## FeCo3 [P-6m2]
MVS results
electronic DOS in a window of about ±0.2 eV centered on the Fermi energy: 0.942 states/eV per atom
mean Fermi velocity ⟨vF⟩: 2.679 10⁵ m/s
degree of spin polarisation around EF: -74.90 %
max. atomic spin moment ms: 2.726 μ_B

## ordered Ba0.5Sr0.5PtSn3 [Amm2]
DFT (r2SCAN) results
remark: doubtful
electronic DOS in a window of about ±0.2 eV centered on the Fermi energy: 0.393 states/eV per atom